Computed values

Compound; Symmetry; Theory; Remark; FM stabilisation energy in the random-phase approximation (RPA) [meV per magnetic atom]
BaLaZnRuO6; P1; the RPA on the spins' coupling (on r²SCAN+U's orbitals); -; -19
K3MoF6; Fm-3m; the RPA on the spins' coupling (on r²SCAN+U's orbitals); too small to rank the orders; 0.0
CaLaCrTiO6; Pc; the RPA on the spins' coupling (on r²SCAN+U's orbitals); -; -8
Li4Cr2Si3O10; C2/c; the RPA on the spins' coupling (on r²SCAN+U's orbitals); -; -13